According to r2SCAN+U shifted to the HSE06 gap, manganese niobium oxide (MnNb$_3$O$_6$) in C2/m has a n$_∞$ of 3.89, a clamped-ion dielectric permittivity ε(∞) of 15.1, a refractive index at 589 nm of 2.55, a Δn(λ → ∞) of 0.774, a birefringence (λ = 589 nm) of 0.658 and a direct absorption onset at α = 1 μm⁻¹ of 0.74 eV.